Calculated properties

Q: What does DFT (PBE) give for LiNbO2 (P-6m2, no. 187)?
A: The E − E(P63/mmc ordering) is 556.8 meV per atom.

Task: estimate the DFT (LDA) result for ordered Na0.5Li0.5Se (P-6m2, no. 187).
Answer: E − E(P63/mmc ordering) -0.435 meV per atom

Task: estimate the DFT (LDA) result for LiNbS2 (P-6m2, no. 187) (remark: doubtful: it includes the strain energy of another functional's geometry).
Answer: E − E(P63/mmc ordering) 285.8 meV per atom

Task: estimate the PW91 result for Ta2NbN3 (P-3m1) (remark: doubtful: it includes the strain energy of another functional's geometry).
Answer: E − E(P63/mmc ordering) 0.109 meV per atom